{"compound": "layer of O adatoms on Ru(10-11)", "system": "θ_O = 10.6 atoms/nm²", "method": "r²SCAN+rVV10 on rescaled rev-vdW-DF2 geometries", "remark": "the same calculation in rev-vdW-DF2 missed its lab check on pure metals", "integral adsorption energy per O atom relative to gaseous H2O − H2, negative if exothermic [eV]": -0.22}